{"formula": "β-Ga2O3", "sg": "C2/m", "case": "Hf on Ga's site next to interstitial O, charge 0, spin 1/2, on the Ga site with 6 O at a mean 2.00 Å, about C1 symmetry, nucleus: O with 1 Ga at 2.00 Å, 2 O at 2.05 to 2.20 Å and 1 Hf at 2.08 Å, part of the defect and with the most spin", "xc": "HSE06", "remark": "this charge is never the stable one", "principal ¹⁷O hyperfine value (smallest in size) [MHz]": 69.8, "principal ¹⁷O hyperfine value (middle in size) [MHz]": 70.9, "principal ¹⁷O hyperfine value (largest in size) [MHz]": -252, "core-polarization part of the isotropic ¹⁷O hyperfine coupling [MHz]": 94.1}
{"formula": "ZrSi2", "sg": "Cmcm", "case": "Pd migration by the vacancy mechanism, on Zr's site, paired with a vacancy of Zr, axes c < a < b", "xc": "optB86b-vdW on r2SCAN geometries", "remark": "not checked against measurements", "solute-vacancy binding energy (positive if they attract) [eV]": -0.09}
{"formula": "Ca-Ge codoped zincblende GaN with 25% and 25% of the cations replaced, respectively", "case": "fully relaxed, single Ga24Ca12Ge12N48 SQS", "xc": "r2SCAN", "remark": "not checked against measurements", "energy relative to the wurtzite phase [meV per formula unit]": 72.8}
{"formula": "Mo1 N1", "sg": "Pnma", "case": "dissolved Pt, Δμ_i ≤ 0 and vacancy E_f ≥ 0 as the only bounds on the rich limits, no limits from other compounds", "xc": "r2SCAN", "remark": "this method missed its lab check; the perfect host can distort, which makes this less sure; this route is in doubt", "equilibrium activation energy of diffusion by Mo vacancies, from its most stable site (Mo-rich) [eV]": 2.99, "equilibrium activation energy of diffusion by Mo vacancies, from its most stable site (N-rich) [eV]": 1.97}
{"formula": "Ga1 P1", "case": "Zn-Zn pair (Zn_Ga–Zn_Ga), charge -1, spin 1/2, about C2v symmetry, nucleus: Ga with 4 P at 2.36 to 2.38 Å, 5.91 Å from the atom with the most spin, mean of 2 alike", "xc": "r2SCAN on HSE06 geometries", "remark": "probably depends on the cell's size; rough, as it's sensitive to the k-mesh; the isotropic part lacks core polarization; in a test radical the isotropic part was over 25% off the all-electron value", "isotropic ⁶⁹Ga hyperfine coupling a [MHz]": -9.55, "axial ⁶⁹Ga hyperfine coupling b (A∥ = a + 2b) [MHz]": 3.78}
{"formula": "reaction cyclo[C(CH3)N(CH3)SiH2N(CH3)]* → SiH2N(C(CH3)(NCH3))(CH3)* on Ni/Si-terminated NiSi(010) (axes b < a < c)", "xc": "RPBE//rev-vdW-DF2", "remark": "not checked against measurements", "reaction energy (each species adsorbed separately) [eV]": -0.06}
{"formula": "Ge-doped BAs (F-43m, 3.12% of As sites substituted, 1.1×10²¹ cm⁻³)", "case": "periodic neutral impurities, r2SCAN lattice of the undoped host, spin-orbit coupling neglected", "xc": "TASK on r2SCAN geometries", "remark": "not checked against measurements", "Fermi level below the valence band edge (undoped host with as many holes in rigid bands) [eV]": 0.440, "density of states at the Fermi level (undoped host with as many holes in rigid bands) [per eV per cm³]": 4.2e+21}
{"formula": "thermal ALD of Mo on Mo(111) from Mo(N(CH3)2)4, then H2", "case": "doses: 10 Pa for 2 s then 100 Pa for 10 s, with 5 s purges", "xc": "a mean-field microkinetic model on r2SCAN+rVV10//rev-vdW-DF2 (worse than guessing on published processes)", "remark": "this model missed its lab check; the model has no sink for the precursor's carbon, so any that stays limits growth; saturation is unsure, as dense layers rebuild the surface; no growth of Mo, with solid MoN favoured; that may be false, as this functional puts deposition too far uphill", "net Mo growth per cycle (100 °C) [atoms/nm²]": 0.0053, "net Mo growth per cycle (200 °C) [atoms/nm²]": 0.034}
{"formula": "H/InN(000-1), with the reaction site excluded from the H coverage", "case": "reaction CH3* + H* → CH4(g) (recombinative desorption) at two neighbouring top atoms (N-CH3 and N-H), 75% H coverage of the top-layer atoms, lateral cell area 1.30 nm²", "xc": "r2SCAN+rVV10", "remark": "its electronic state is in doubt; the saddle covers only part of the step", "C-H distance at the transition state (a bond that the reaction forms) [Å]": 1.31, "N-C distance at the transition state (a bond that the reaction breaks) [Å]": 4.43, "N-H distance at the transition state (a bond that the reaction breaks) [Å]": 1.28, "lower bound on the transition state's imaginary frequency [cm-1]": 1437}
{"formula": "SiO2 on Si0.5Ge0.5(001) pseudomorphic to Si", "case": "Si dangling bond (backed by two Si and one Ge, a centre of the Pb family) near the interface, 0.9 Å into the Si0.5Ge0.5 from interface 1, total charge 0, reaction: Si• + NH3 → Si-NH2 + H", "xc": "r2SCAN+rVV10", "remark": "one path at one site in one model; the bonds that change differ from those named; the released atom ends up bonded, not free; may include a change elsewhere in the stack; the products have a lower arrangement; not checked against measurements", "energy of the final state relative to the neutral dangling bond alone and NH3 in the gas [eV]": -0.22}
{"formula": "3C-SiC", "sg": "F-43m", "case": "Au on Si's site, 3C polytype, charge +1, spin 1, about C1 symmetry, nucleus: C with 4 Si at 1.88 to 1.89 Å, 5.48 Å from the atom with the most spin, mean of 2 alike", "xc": "HSE06", "remark": "the ground state is unsure", "isotropic ¹³C hyperfine coupling a [MHz]": 7.39, "axial ¹³C hyperfine coupling b (A∥ = a + 2b) [MHz]": 2.14, "net spin on the atom (in its Voronoi cell) [electrons]": 0.038, "net s spin on the atom (in its PAW sphere) [electrons]": 0.003, "net p spin on the atom (in its PAW sphere) [electrons]": 0.022}
{"formula": "Si–Br bond-breaking reaction of Si(SiH3)3–Br, a cluster model for Si following halogen-based etching, with HF2⁻(aq)", "case": "no further explicit waters, etchant at 1 mol/L, associative path", "xc": "ωB97M-V/SMD//B3LYP-D4", "remark": "this method missed its lab check; no saddle was found, so a constrained structure stands in for it; with so few waters the separated reactants lie too high, so the etchant seems too reactive", "electronic energy of the first transition state relative to the separated reactants (Si-F forms and H transfer) [kJ/mol]": -23.1, "electronic energy of the second transition state relative to the separated reactants (Si-Br breaks) [kJ/mol]": -82.5}
{"formula": "a-Si3N4 with coverages of 4.3 nm⁻² for F and 4.3 nm⁻² for NH", "case": "etch step (*N)3SiF + CH3F(g) → (*N)2SiF2 + *N(CH3) (CH3F breaking the Si-N back bond), cleavage of the 1.80 Å bond of the Si initially coordinated by F at 1.58 Å and N at 1.73, 1.77 and 1.80 Å, cell area 1.16 nm²", "xc": "RPBE//r2SCAN+rVV10", "remark": "r2SCAN+rVV10 missed its lab check on barriers; a lower path may exist; a structure isn't fully relaxed; its edge-sharing tetrahedra may be unusually reactive; one patch of a glass that a learned potential made; one site of one small amorphous model; the surface is metastable, as it has a lower form", "activation barrier (from the adsorbed state) [eV]": 2.44, "transition-state energy (relative to the separated reactants) [eV]": 2.42, "reverse barrier [eV]": 2.63, "overall barrier (largest rise from any state to a later one) [eV]": 2.44}
{"formula": "gas-phase formation of CoHCl and SiCl(CH3)3 from CoCl2 and SiH(CH3)3 via ligand exchange", "xc": "transition-state theory with Eckart tunneling on ωB97M-V//ωB97X-D3(BJ)", "remark": "not checked against measurements", "log10 of the reaction probability per collision (100 °C, high-pressure limit)": -11.0, "log10 of the reaction probability per collision (200 °C, high-pressure limit)": -9.6, "log10 of the reaction probability per collision (300 °C, high-pressure limit)": -8.7, "log10 of the reaction probability per collision (400 °C, high-pressure limit)": -8.0}
{"formula": "amorphous In-Ga-Zn-O (In:Ga:Zn = 1:1:2)", "case": "O atom (bonded to 1 Ga and 3 Zn; 3.01 Å from the defect) at an O vacancy (charge +2; the missing O was bonded to 1 Ga and 3 Zn; nearest metals Zn at 2.2 Å, Zn at 2.3 Å, Zn at 2.3 Å, Ga at 2.7 Å and Zn at 3.2 Å)", "xc": "r2SCAN", "remark": "such values missed their lab check; a learned potential made the glass", "quadrupole coupling C_Q of ¹⁷O [MHz]": 2.26, "field-gradient asymmetry η": 0.77}
{"formula": "Na-Y co-doped h-BN-like ZnO (4.17% Na, 4.17% Y of cation sites), constrained to be planar", "case": "fully relaxed, single Zn44Na2Y2O48 SQS", "xc": "r2SCAN+rVV10", "remark": "not checked against measurements", "lattice constant a [Å]": 3.448, "lattice constant c [Å]": 4.471}
{"formula": "hydroxylated anatase TiO2(001), with 4.7 terminal OH per nm²", "case": "recoil ejection of OH from the surface, one run with OH recoiling as a unit at an initial 5.724 eV along the outward normal, bound to the surface by 1 O–Ti bond, its O starting 0.75 Å below the uppermost atom, 1.28 nm² supercell at 0 K", "xc": "r2SCAN molecular dynamics", "force pulling the OH back (at 6.93 fs) [eV/Å]": 3.33, "force pulling the OH back (at 15.15 fs) [eV/Å]": 2.86, "force pulling the OH back (at 24.15 fs) [eV/Å]": 1.92, "force pulling the OH back (at 37.65 fs) [eV/Å]": 1.16, "force pulling the OH back (at 54.15 fs) [eV/Å]": 0.55}
{"formula": "polar orthorhombic (Pca21) Hf0.75Zr0.25O2 with Al on 6.25% of the cation sites and compensating vacancies on 1.56% of the O sites", "case": "stress-free, one quasi-random Hf23Zr7Al2O63 cell, uniform polarization reversal with oxygen crossing the cation planes, through Pbcm", "xc": "LDA", "remark": "not checked against measurements", "switching barrier [meV per formula unit]": 141.4, "energy of the reversed state relative to the start, with the dopants left in place [meV per formula unit]": 9.3, "spontaneous polarization (half the charge switched along c) [μC/cm²]": 70.9}
{"formula": "gaseous BCpCl2", "case": "name: dichloro(cyclopentadienyl)borane", "xc": "binary-encounter-Bethe (BEB) theory on G0W0 levels//ωB97X-D3(BJ)", "remark": "this method missed its lab check", "peak total electron-impact ionization cross section [Å²]": 20.4}
{"formula": "(Nd, Al) co-substituted perovskite SrTiO3 (1 Nd on Sr sites and 1 Al on Ti sites per 8 formula units)", "case": "one special quasirandom structure, stress-free, space group P1, pseudo-cubic axes ordered a ≤ b ≤ c", "xc": "PBEsol on r2SCAN+rVV10 geometries", "remark": "not checked against measurements", "mean Born effective charge of Ti along a [e]": 6.79, "mean Born effective charge of Ti along b [e]": 6.86, "mean Born effective charge of Ti along c [e]": 6.87, "mean Born effective charge of Al along a [e]": 3.99, "mean Born effective charge of Al along b [e]": 3.94, "mean Born effective charge of Al along c [e]": 3.94}
{"formula": "clean GaAs(001)-c(4×4)β", "case": "reaction NH3(g) → NH2* + H* (dissociative adsorption) at the two atoms of one dimer (bare As and bare As), the dimer is the middle one of its block, 1.28 nm² cell", "xc": "r2SCAN+rVV10", "remark": "not checked against measurements; other bonds change too", "reaction energy (from the separated reactants to the product) [eV]": 1.54}
{"formula": "Ge", "case": "Al-O pair (Al_Ge–O_i), at the measured lattice, charge -1, Cs symmetry, atom: the defect's O, with 1 Al and 1 Ge as neighbours", "xc": "r2SCAN", "on-site force constant (stiffest axis, with all other atoms held) [eV/Å²]": 44.2, "on-site force constant (middle axis, with all other atoms held) [eV/Å²]": 6.98, "on-site force constant (softest axis, with all other atoms held) [eV/Å²]": 0.97}
{"formula": "a shorted capacitor of polar (Pca21) Hf0.5Zr0.5O2 (001) between Mo(110) electrodes", "case": "8 cation planes thick, ordered alloy, bcc Mo strained to fit the film, abrupt single-domain model, polarization counted from cubic fluorite, with Sr in place of all the outermost cations and 1 O removed for each outermost cation at its top interface, at the top electrode", "xc": "PBEsol with a finer k-mesh on r2SCAN+rVV10 geometries", "remark": "the same calculation in r2SCAN+rVV10 missed its lab check; includes any change in the interface's bonding", "change in the electron barrier on polarization switching (pointing away from the electrode minus toward it) [eV]": -0.32}
{"formula": "Si3N4 capped with SiO2", "case": "added Se atom (bonded to 2 Si at 2.27 to 2.29 Å and 1 N at 2.33 Å; 5.5 Å into the amorphous Si3N4 from the interface) at an N dangling bond (backed by two Si) with Se in place of the N (charge +1; spin moment 1 μB; 5.5 Å into the amorphous Si3N4 from the interface) in a stack", "xc": "HSE06", "remark": "one small model of the interface", "intrinsic-atomic-orbital (IAO) charge of Se (ground state) [e]": 0.00}